First-principles data

crystal; system; theory; remark; result
clean (0001) surface of cobalt; adsorbed product of the step BCl3 → BCl2* + Cl*, coverage = 1.19/nm2; r2SCAN on r2SCAN+rVV10 geometries; the product may have lower forms; work function with the adsorbate 4.89 eV
C on Ga's site with added H near the interface of Al2O3 on GaN(0001); 3.3 Å into the GaN from interface 1, the Ga face, (0001), of GaN against Al2O3; r2SCAN; "one site in one model; the passivant doesn't stay bonded at the defect; not checked against measurements"; "binding energy (positive if bound) relative to a free H atom (charge +2 before and after) 4.32 eV; binding energy (positive if bound) relative to a free H atom (charge +1 before and after) 2.72 eV; binding energy (positive if bound) relative to a free H atom (Fermi level at mid-gap of GaN) 3.11 eV"